At the DFT-PBE level, LiPbF$_3$ (Imma) shows a total magnetic moment per atom of 0.00 μB per atom.